| Compound | Space group | Case | Theory | Remark | Result |
|---|---|---|---|---|---|
| Ti2W3 | R-3m | - | EAM (force field) | - | volume 17 Å³/atom |
| NiPtF6 | R-3 | - | GGA-PBEsol | - | largest spin moment on one atom 1.630 μB |
| SnTeSe | P-3m1 | - | HSEsol | - | calculated band gap 0.0 eV |
| Pd3Co2In2 | C2/m | - | LDA | doubtful: it includes the strain energy of another functional's geometry | energy of formation -0.1 eV/atom |
| Ga2AlN2P | P63mc | uniaxial [1-100] strain of -1.5% | r2SCAN+rVV10 | - | mean transverse strain 0.379 % |
| Na3LaAs2 | P-3m1 | - | GW (G0W0@HSE06) | - | calculated band gap 1.6 eV |
| NpPd2Si2 | I4/mmm | - | CHGNet 0.3.0 (machine-learned potential) | not the ground state | volume 17 Å³/atom |
| MgSnC2N4 | R-3m | - | WC | - | calculated smallest direct gap 2.138 eV |